## orthorhombic Ti₄GaSbO₁₂ in Fdd2, orthorhombic
r²SCANh results
theoretical fundamental gap including spin–orbit effects: 3.17 eV
calculated density: 5.08 g/cc
energy relative to the most stable decomposition products: 6 meV/atom